Simulation summary

elemental silicon [Fd-3m, cubic], interstitial Fe in the core of the full 60° dislocation, Burgers vector 1/2⟨110⟩, line along ⟨110⟩, glide plane (111), core structure: glide set, with a 5/7 ring and its core atoms paired along the line, one defect per 15.4 Å of line
functional: DFT-r2SCAN
remark: an electronic state is unsure
shortest bond length of Fe at the dislocation core in the +1 charge state: 2.35 Å
Löwdin atomic charge of Fe at the dislocation core (defect charge state +1): 0.74 e
Hirshfeld μ(Fe), core site, charge state +1: 2.37 Bohr magnetons
core-centre distance of the minimum-energy site, charge +1: 5.2 Å
ΔV/V (Voronoi) of its most favorable site in the clean core (q = +1): -5.0 %

wolfram [Im-3m, cubic], Fe_W at the 1/2⟨111⟩ edge dislocation, Burgers vector 1/2⟨111⟩, line along ⟨112⟩, glide plane (110), one defect per 7.7 Å of line
functional: DFT-PBEsol
bulk value of the shortest Fe bond length: 2.71 Å
Löwdin atomic charge on Fe (bulk): 0.52 e
local magnetic moment of Fe in the bulk host (Hirshfeld partitioning): 2.18 Bohr magnetons